First-principles data

At the HSEsol level, hexagonal HfPt₂Ga (No. 194) (on the lattice of TiPt2Ga) shows an average DOS within approximately ±0.2 eV of the Fermi level of 0.305 states/eV per atom.

According to vdW-DF3-opt1, rhombohedral Mo₂Si₃C₅ (No. 160) (-1.5% uniaxial strain along [0001], other dimensions held) has an average DOS within approximately ±0.2 eV of the Fermi level of 0.337 states/eV per atom, a strain-induced change in total energy of 3.933 meV/atom and a σ (uniaxial, tension positive) of -7.126 GPa.

At the OFR2 level, orthorhombic Zr₂Fe (No. 63) shows an average DOS within approximately ±0.2 eV of the Fermi level of 0.834 states/eV per atom, a spin polarisation in the vicinity of the Fermi level of 16.55 % and a largest single-site spin moment (m_max) of 0.841 μB.

At the LDA level, Co2AlSi (Fm-3m) (+1.6% biaxial strain in the (110) plane) shows an average DOS within approximately ±0.2 eV of the Fermi level of 0.608 states/eV per atom, an average v_F of 3.376 10⁵ m/s, a spin polarisation in the vicinity of the Fermi level of 1.29 %, a largest single-site spin moment (m_max) of 0.461 μB, a strain-induced change in total energy of 6.694 meV/atom and a mean in-plane stress (negative in compression) of 6.167 GPa.

According to rVV10, rhombohedral In₅N₂PAs₂ (No. 160) (+2.4% biaxial strain in the (0001) plane) has an average DOS within approximately ±0.2 eV of the Fermi level of 0.091 states/eV per atom.

At the r2SCAN level, rhombohedral Sr₂PtPd₃ (No. 166) (+0.8% biaxial strain in the (10-10) plane) shows an average DOS within approximately ±0.2 eV of the Fermi level of 0.453 states/eV per atom, a strain-induced change in total energy of 1.282 meV/atom and a mean in-plane stress (negative in compression) of 1.239 GPa.

At the PBEsol level, orthorhombic platinum digermanide (No. 58) (-1% biaxial strain in the (001) plane) shows an average DOS within approximately ±0.2 eV of the Fermi level of 0.376 states/eV per atom, a strain-induced change in total energy of 3.084 meV/atom and a mean in-plane stress (negative in compression) of -2.606 GPa.

At the HLE17 level, trigonal TaSi₄C₅ (No. 156) shows an average DOS within approximately ±0.2 eV of the Fermi level of 0.281 states/eV per atom.

According to r2SCAN, monoclinic VGe (No. 8) (at 3 GPa) has an average DOS within approximately ±0.2 eV of the Fermi level of 0.598 states/eV per atom.

At the HSE06 level, orthorhombic PtAgCuAl₃ (No. 25) shows an average DOS within approximately ±0.2 eV of the Fermi level of 0.313 states/eV per atom.

At the r2SCAN level, hexagonal VPdSi (No. 194) shows an average DOS within approximately ±0.2 eV of the Fermi level of 0.571 states/eV per atom, a spin polarisation in the vicinity of the Fermi level of 43.23 % and a largest single-site spin moment (m_max) of 2.153 μB.

At the LDA level, trigonal PtTa₂S₃Se₃ (No. 156) shows an average DOS within approximately ±0.2 eV of the Fermi level of 0.453 states/eV per atom.

According to HSE06, cubic ScNbW₄ (No. 216) (on the lattice of ScZrW4) has an average DOS within approximately ±0.2 eV of the Fermi level of 0.283 states/eV per atom.

According to r2SCAN, hexagonal Y₃AgAl₃Si₂ (No. 189) (remark: doubtful) has an average DOS within approximately ±0.2 eV of the Fermi level of 0.468 states/eV per atom.

According to TM, Ba2SrY (Pmmm) has an average DOS within approximately ±0.2 eV of the Fermi level of 1.248 states/eV per atom and an average v_F of 2.436 10⁵ m/s.

According to HSEsol, hexagonal TaAu₂Al (No. 194) has an average DOS within approximately ±0.2 eV of the Fermi level of 0.276 states/eV per atom.